Calculated properties

crystal  symmetry  system  method  remark  computed energy band gap [eV]
cubic BiAgCs2I6  -  -  PBEsol  -  0.6
ordered In0.8Al0.2As  R3m, no. 160  -  PBEsol+D3(BJ)  doubtful: so small a gap may close between the k-points  0.0
Hf2MgO5  Cmcm, no. 63  (001) facet, film thickness 15.5 Å  HSE06@PBE  -  5.2
FeB-type HfSi  -  (100) facet, film thickness 10.3 Å  PBE  -  0.0